DFT (r2SCAN) run on an N vacancy near the interface of SiO2 on the polar faces of Al0.25Ga0.75N, 0.7 Å into the Al0.25Ga0.75N from interface 2, the N face, (000-1), of Al0.25Ga0.75N against SiO2, at a site bonded to 1 Al + 2 Ga + 1 Si (remark: one site in one model; a metastable level in HSE06; the defect moves or rebonds away from this site; includes a wider rearrangement of the stack; its rebonding leaves an atom further out short of a bond; the same calculation in HSE06 missed its lab check) finished: E(+3/+2) − EV, with EV of Al₀.₂₅Ga₀.₇₅N = 1.43 eV, E(+2/+1) − EV, with EV of Al₀.₂₅Ga₀.₇₅N = 0.14 eV
TASK run on (Si2Ga)≡N• dangling bond near the Si₃N₄/polar Al₀.₂₅Ga₀.₇₅N interfaces, d = 1.3 Å into a-Si₃N₄ from the metal-polar (0001) Al₀.₂₅Ga₀.₇₅N interface (#1) (remark: one site in one model; one charge is only metastable; the glass itself may hold the carrier; the carrier is trapped on other atoms nearby; involves a charge at which the stack's own anions bond to each other; the same calculation in HSE06 missed its lab check) finished: E(+1/0) − EV, with EV of Al₀.₂₅Ga₀.₇₅N = 0.55 eV
hybrid DFT (HSE06) run on Al-vacancy defect near the interface between Al₂O₃ and Al₀.₂₅Ga₀.₇₅N(0001), 0.8 Å into the Al₀.₂₅Ga₀.₇₅N from interface 1 (Ga-face (0001) Al₀.₂₅Ga₀.₇₅N against Al₂O₃), site bonded to 3 N + 1 O (remark: one site in one model; includes a wider rearrangement of the stack; not converged with the cell's size; this method missed its lab check) finished: E(+2/+1) − EV, with EV of Al₀.₂₅Ga₀.₇₅N = 1.71 eV, CTL (+2/+1) depth below the Al₀.₂₅Ga₀.₇₅N CBM = 2.00 eV, E(+2/+1) − EV, with EV of amorphous Al₂O₃ = 1.94 eV, E_CBM(a-Al₂O₃) − ε(+2/+1) = 3.50 eV, E(+1/-1) − EV, with EV of Al₀.₂₅Ga₀.₇₅N = 1.84 eV, CTL (+1/-1) depth below the Al₀.₂₅Ga₀.₇₅N CBM = 1.87 eV